DFT results

Measurements on BaO (Fm-3m) find a bulk modulus of 68.5 GPa. Measurements on BaO (rock salt, Fm-3m) find a shear modulus of 35.55 GPa (single crystal, 298 K, Hill average from single-crystal constants, ultrasonic pulse), a Poisson's ratio of 0.297 (298 K, adiabatic, Hill average of single-crystal constants, ultrasonic pulse) and a density of 5.992 g/cm³ (298 K, X-ray density). Within DFT-r2SCAN, BaO (P63/mmc) is found to have a modulus of rigidity of 31.2 GPa, an elastic modulus (E) of 82.1 GPa, a transverse contraction ratio of 0.32, a density of 6.05 g/cm^3, a bulk modulus of 74.8 GPa and a universal anisotropy factor A<sub>U</sub> of 0.19.

Within r²SCAN+U, ZnMn(CO<sub>3</sub>)<sub>2</sub> (R-3) is found to have a modulus of rigidity of 52.3 GPa, an elastic modulus (E) of 137 GPa, a transverse contraction ratio of 0.31, a density of 4.06 g/cm^3, a bulk modulus of 118 GPa and a universal anisotropy factor A<sub>U</sub> of 0.67.

Within r²SCAN+rVV10, La<sub>5</sub>InSe<sub>4</sub> (I4/m) is found to have a modulus of rigidity of 34.5 GPa, an elastic modulus (E) of 88.2 GPa, a transverse contraction ratio of 0.28, a density of 6.32 g/cm^3, a bulk modulus of 66.0 GPa and a universal anisotropy factor A<sub>U</sub> of 2.2.

Ti2TaS6 (C2/m) was studied in r²SCAN+rVV10, where its modulus of rigidity equals 23.9 GPa, its elastic modulus (E) equals 60.5 GPa, its transverse contraction ratio equals 0.27, its density equals 4.36 g/cm^3, its bulk modulus equals 34.1 GPa and its universal anisotropy factor A<sub>U</sub> equals 11.

RuIrS<sub>4</sub> (P2<sub>1</sub>/c) was studied in DFT-r2SCAN, where its modulus of rigidity equals 121 GPa, its elastic modulus (E) equals 297 GPa, its transverse contraction ratio equals 0.22, its density equals 7.69 g/cm^3, its bulk modulus equals 179 GPa and its universal anisotropy factor A<sub>U</sub> equals 0.17.

Within DFT-r2SCAN, Sc3CrC4 (Immm) is found to have a modulus of rigidity of 135 GPa, an elastic modulus (E) of 321 GPa, a transverse contraction ratio of 0.19, a density of 4.22 g/cm^3, a bulk modulus of 172 GPa and a universal anisotropy factor A<sub>U</sub> of 0.09.

Sr<sub>7</sub>Pt<sub>3</sub> (Pnma) was studied in DFT-r2SCAN, where its modulus of rigidity equals 13.4 GPa, its elastic modulus (E) equals 34.9 GPa, its transverse contraction ratio equals 0.30, its density equals 5.71 g/cm^3, its bulk modulus equals 29.4 GPa and its universal anisotropy factor A<sub>U</sub> equals 1.1.

Ti<sub>2</sub>CoB<sub>2</sub> (Cmmm) was studied in DFT-r2SCAN, where its modulus of rigidity equals 165 GPa, its elastic modulus (E) equals 391 GPa, its transverse contraction ratio equals 0.19, its density equals 5.59 g/cm^3, its bulk modulus equals 208 GPa and its universal anisotropy factor A<sub>U</sub> equals 0.24.

Within DFT-r2SCAN, LaZn<sub>2</sub>Ga<sub>4</sub> (Cmmm) is found to have a modulus of rigidity of 28.3 GPa, an elastic modulus (E) of 75.1 GPa, a transverse contraction ratio of 0.33, a density of 6.81 g/cm^3, a bulk modulus of 72.5 GPa and a universal anisotropy factor A<sub>U</sub> of 0.80.

Within DFT-r2SCAN, LiBaBS<sub>3</sub> (P2<sub>1</sub>/c) is found to have a modulus of rigidity of 18.7 GPa, an elastic modulus (E) of 48.1 GPa, a transverse contraction ratio of 0.29, a density of 3.21 g/cm^3, a bulk modulus of 36.9 GPa and a universal anisotropy factor A<sub>U</sub> of 0.58.

Within DFT-r2SCAN, Zr<sub>4</sub>O<sub>5</sub>N<sub>2</sub> (P1) is found to have a modulus of rigidity of 114 GPa, an elastic modulus (E) of 292 GPa, a transverse contraction ratio of 0.28, a density of 5.97 g/cm^3, a bulk modulus of 225 GPa and a universal anisotropy factor A<sub>U</sub> of 0.31.

Within DFT-r2SCAN, Sc<sub>6</sub>Pt<sub>5</sub>Ga (P2/m) is found to have a modulus of rigidity of 38.9 GPa, an elastic modulus (E) of 106 GPa, a transverse contraction ratio of 0.37, a density of 10.1 g/cm^3, a bulk modulus of 131 GPa and a universal anisotropy factor A<sub>U</sub> of 0.38.

Within DFT-r2SCAN, ScMg<sub>2</sub>Zn<sub>3</sub> (P-3m1) is found to have a modulus of rigidity of 37.9 GPa, an elastic modulus (E) of 95.6 GPa, a transverse contraction ratio of 0.26, a density of 4.59 g/cm^3, a bulk modulus of 66.9 GPa and a universal anisotropy factor A<sub>U</sub> of 2.5.

Within DFT-r2SCAN, stannite CuZn<sub>2</sub>InS<sub>4</sub> is found to have a modulus of rigidity of 31.4 GPa, an elastic modulus (E) of 82.7 GPa, a transverse contraction ratio of 0.32, a density of 4.46 g/cm^3, a bulk modulus of 76.2 GPa and a universal anisotropy factor A<sub>U</sub> of 0.97.

AgZn<sub>2</sub>AlO<sub>4</sub> (I-42m) was studied in DFT-r2SCAN, where its modulus of rigidity equals 33.2 GPa, its elastic modulus (E) equals 92.4 GPa, its transverse contraction ratio equals 0.39, its density equals 5.65 g/cm^3, its bulk modulus equals 137 GPa and its universal anisotropy factor A<sub>U</sub> equals 1.1.

Ag<sub>2</sub>Mn<sub>2</sub>AlS<sub>6</sub> (C2/m) was studied in DFT-r2SCAN, where its modulus of rigidity equals 22.1 GPa, its elastic modulus (E) equals 59.1 GPa, its transverse contraction ratio equals 0.34, its density equals 4.45 g/cm^3, its bulk modulus equals 52.3 GPa and its universal anisotropy factor A<sub>U</sub> equals 4.3.